{"formula": "Ti(C6H6)2 on Si-terminated C54 TiSi2(111) with preadsorbed C6H6 (1.7 nm⁻²)", "case": "1.82 nm² of surface per periodic cell", "xc": "rev-vdW-DF2", "net Bader charge on the adsorbate [e]": 0.30, "work function change on adsorption [eV]": -0.56, "highest harmonic wavenumber of the adsorbate [cm-1]": 3132}
{"formula": "N2H4 on the (0001) face of ruthenium precovered by 1,3-cyclohexadiene at 1.9 per nm²", "case": "1.59 nm² cell, chd: 1,3-cyclohexadiene", "xc": "rev-vdW-DF2", "net Bader charge on the adsorbate [e]": 0.13, "work function change on adsorption [eV]": -0.21, "highest harmonic wavenumber of the adsorbate [cm-1]": 3340}
{"formula": "GaMe3 adsorbed on GaN(0001), with three F for every four top Ga atoms", "case": "molecular adsorption, coverage 0.95 nm⁻²", "xc": "r2SCAN+rVV10", "remark": "the slab has an unscreened polarization field; at best metastable, as a reacted form is lower in r2SCAN+rVV10; a bond of the surface opens", "net Bader charge on the adsorbate [e]": 0.63, "vacuum level shift on adsorption [eV]": -0.73}
{"formula": "CH3OH(ads) on Rh(211) precovered with cyclopentadienyl (Cp) groups at 1.7 per nm²", "case": "1.78 nm² of surface per periodic cell", "xc": "rev-vdW-DF2", "remark": "the search may have missed a lower arrangement of the layer", "net Bader charge on the adsorbate [e]": 0.00, "work function change on adsorption [eV]": -0.11, "highest harmonic wavenumber of the adsorbate [cm-1]": 3265}
{"formula": "Ir(CH2CHCH2)3 adsorbed on Ir(211) with an H precoverage of 5.5 nm⁻²", "case": "1.82 nm² of surface per periodic cell", "xc": "rev-vdW-DF2", "net Bader charge on the adsorbate [e]": -0.16, "work function change on adsorption [eV]": -1.10, "highest harmonic wavenumber of the adsorbate [cm-1]": 3102}
{"formula": "N2O adsorbed on the Mo(110) surface at an ethylbenzene precoverage of 1.7 nm⁻²", "case": "1.75 nm² cell, PhEt: ethylbenzene", "xc": "rev-vdW-DF2", "remark": "it may split as it lands; the search may have missed a lower arrangement of the layer", "net Bader charge on the adsorbate [e]": -1.72, "work function change on adsorption [eV]": 0.15, "highest harmonic wavenumber of the adsorbate [cm-1]": 1080}
{"formula": "EtOH adsorbed on amorphous Ta2O5 with 4.7 OH per nm²", "case": "molecular adsorption, coverage 0.79 nm⁻²", "xc": "r2SCAN+rVV10", "remark": "one small patch, and a learned potential made the glass; the surface is metastable, as it has a lower form", "net Bader charge on the adsorbate [e]": 0.08, "vacuum level shift on adsorption [eV]": -0.09}
{"formula": "diethylzinc on clean Nb(110)", "case": "molecular adsorption, coverage 0.81 nm⁻²", "xc": "r2SCAN+rVV10", "remark": "at best metastable, as a reacted form is lower in r2SCAN+rVV10", "net Bader charge on the adsorbate [e]": -0.64, "work function change on adsorption [eV]": -0.36}